Computed values

Compound; Space group; Case; experiment; Functional; Remark; Result
Ba2Mg2SiGe; Pmc2_1; -; -; r2SCAN; -; "length of lattice vector a 4.788 angstrom; unit-cell parameter b 8.559 angstrom; cell length c 8.223 angstrom; density 4.179 g cm⁻³; ⟨d_NN⟩ 3.023 angstrom"
Hf3PbO; Cmcm; biaxial ε_∥ = -1%, (010) plane; -; r2SCAN; -; "length of lattice vector a 3.230 angstrom; unit-cell parameter b 11.73 angstrom; cell length c 9.440 angstrom; density 14.09 g cm⁻³; ⟨d_NN⟩ 2.396 angstrom; minimum distance from Hf to its nearest neighbors 2.209 angstrom"
Pt5CdSi; P4/mmm; -; -; optB88-vdW; -; heat of formation -0.4 eV per atom
SrCd5Bi4; P-3m1; +1% uniaxial strain along [11-20], other dimensions held; -; PBEsol; -; "mean density of states in a window of roughly ±0.2 eV centred on E_F 0.277 states/eV per atom; strain energy per atom 0.282 meV/atom; uniaxial stress (tension positive) 0.540 GPa"
Hf4CN3; C2/c; +3% shear strain between [010] and [100]; -; optB88-vdW; -; mean density of states in a window of roughly ±0.4 eV centred on E_F 0.265 states/eV per atom
Mg5FeNi2O8; P4/mmm; -; -; r2SCAN+rVV10; not the ground state; "mean density of states in a window of roughly ±0.4 eV centred on E_F 0.127 states/eV per atom; spin polarization around the Fermi energy -98.72 %; largest local magnetic moment (spin contribution) 3.634 Bohr magnetons"
V6CrGe; Pm-3; P = 3 GPa; -; rev-vdW-DF2; -; theoretical electronic band gap 0.0 eV
Cu3N; Pm-3m; -; optical gap = 1.92 eV (anti-ReO3, UV-vis absorption); GAM; -; theoretical electronic band gap 0.7 eV